Calculated properties

C1 Hf2 N1 (010) surface (No. 59), film thickness 6.9 Å
functional: PBEsol
DOS within ~0.2 eV of EF: 0.234 states/eV per atom

M'-type YTaO₄
functional: PBEsol
shortest interatomic contact: 1.875 Å

MgGeN2 (P3m1), neutral N vacancy (next to 3 Ge and 1 Mg), under +2% of biaxial strain in the (0001) plane (on the ordered crystal's own axes), 36-atom cell
functional: PBEsol
average nearest-neighbor outward relaxation at the defect site: 0.013 Å
greatest distance moved by any host atom: 0.067 Å

potassium molybdenum silver carbide KMo₂AgC₂ (No. 187)
functional: PBEsol
DOS within ~0.2 eV of EF: 0.610 states/eV per atom
Hill shear modulus: 48.92 GPa
Hill Young's modulus EH: 128.1 GPa
C11: 184.1 GPa
C12: 77.24 GPa
C13: 67.97 GPa

Pt-Ni compound PtNi₂ (No. 71), (001) surface plane, film thickness 15.5 Å
functional: PBE
vacuum work function: 4.55 eV

SrAg2ZrTe4 (Cmm2)
functional: PBE
a: 9.008 Å
lattice constant b: 10.31 Å
unit cell dimension c: 5.653 Å

half-Heusler ScNiSb (F-43m), (110) surface, 10.7 Å film
functional: BLYP
remark: doubtful: it includes the strain energy of another functional's geometry
surface energy σ: 1.00 J/m²

C1 N1 Zr4 (100) surface (No. 65), film thickness 7.6 Å
functional: SevenNet-l3i5 (machine-learned potential)
surface energy σ: 1.27 J/m²

hexagonal La₂O₂S, neutral H interstitial (Hᵢ), supercell of 30 atoms
functional: PBEsol
greatest distance moved by any host atom: 0.035 Å

niobium arsenide NbAs₂ (No. 12), (100) surface plane, film thickness 8.1 Å
functional: PBE
remark: doubtful: it includes the strain energy of another functional's geometry
surface energy σ: 1.38 J/m²

thallium bismuth sulfide TlBiS₂ (No. 166)
functional: r2SCAN
computed largest gap near EF: 0.736 eV
computed HOMO-LUMO gap: 0.736 eV
expt.: band gap 0.4 eV

4H-Ge (10-10) surface, H-capped slab of thickness 6.9 Å
functional: r2SCAN
valence band maximum below the vacuum level: 4.63 eV

AuCuSn2 (P-3m1), (10-10) surface, 3.7 Å film
functional: PBE
average nearest-neighbor distance: 2.662 Å
film thickness t from the outermost nuclear positions: 1.912 Å
shortest interatomic contact: 2.660 Å

cadmium magnesium tungsten oxide CdMgW₂O₈ (No. 3)
functional: PBE
W–neighbour distance averaged over the 4 closest atoms: 1.862 Å

Pt-Au-Sn compound PtAuSn₈ (No. 21), (010) surface plane, film thickness 11.8 Å
functional: PET-MAD-S 1.6 (machine-learned potential)
surface energy σ: 0.39 J/m²

beta-Ge₃N₄ (0001) surface, film thickness 7.7 Å
functional: TPSS
electron affinity (EA): 4.96 eV

Hf1 O4 Si1 (110) surface (No. 216), film thickness 5.8 Å
functional: PBE0@PBE
computed Eg^dir: 3.443 eV

tantalum carbide TaC (No. 186), (11-20) surface plane, film thickness 5.1 Å
functional: PBEsol
remark: doubtful: the average over energy may be far from the value at the Fermi level itself, and can even change the other way
DOS within ~0.2 eV of EF: 0.384 states/eV per atom

Nb2AsP (Imm2), (010) surface, 6.9 Å film
functional: MACE-MPA-0 (machine-learned potential)
surface energy σ: 2.14 J/m²

bismuth ruthenium oxide BiRuO₃ (No. 161), Sn substitutional on Bi (SnBi), on 1 of 6 sublattice sites
functional: PBE
energy of substitution: -0.28 eV

Bi4 Se5 Te1 (No. 160)
functional: PBE+D3(BJ)
ρ_calc: 7.791 g cm⁻³
average nearest-neighbor distance: 2.941 Å
a: 4.190 Å
unit cell dimension c: 57.13 Å
Te–neighbour distance averaged over the 3 closest atoms: 3.024 Å
Se–neighbour distance averaged over the 3 closest atoms: 2.948 Å

Hf1 S3 Se1 Zr1 (No. 6), atomically thin sheet, thickness 1 layer
functional: PET-MAD-S 1.6+D3(BJ) (machine-learned potential)
cleaving energy: 0.34 J/m²

orthorhombic NiSi (001) surface (No. 62), film thickness 11.3 Å
functional: PBE
vacuum work function: 4.46 eV
expt.: NiSi (Pnma): work function 4.84 eV (approximate value)

Au-In-Sn compound AuInSn (No. 12), (001) surface plane, film thickness 5.8 Å
functional: PBE
average nearest-neighbor distance: 2.879 Å
film thickness t from the outermost nuclear positions: 3.191 Å
shortest interatomic contact: 2.836 Å

Ti-W-Ag-Cu compound TiWAgCu₂ (No. 107)
functional: r2SCAN
formation energy from the elements: 0.25 eV atom⁻¹

C3 Ge1 Si4 (010) surface (No. 8), film thickness 8.1 Å
functional: PBE+D3
remark: doubtful: it includes the strain energy of another functional's geometry
surface energy σ: 1.11 J/m²

Cs2Se3 (Cmc21), (100) surface, 4.1 Å film
functional: PBE0@PBE
valence band maximum below the vacuum level: 5.48 eV

Ga1 In4 P3 Sb2 (No. 8)
functional: PBEsol
formation energy from the elements: -0.13 eV atom⁻¹

Th3B2C3 (P2/m), (110) surface, 7.8 Å film
functional: r2SCAN
DOS within ~0.2 eV of EF: 0.262 states/eV per atom

Ta2NbN3 (Amm2), (010) surface, 7.3 Å film
functional: PBEsol
vacuum work function: 4.35 eV

tungsten molybdenum oxide W₂MoO₉ (No. 65)
functional: PBE
formation energy from the elements: -2.06 eV atom⁻¹

O2 Si1, (0001) surface slab, ~7 Å thick, outermost O replaced by S
functional: PBE
valence band maximum below the vacuum level: 7.12 eV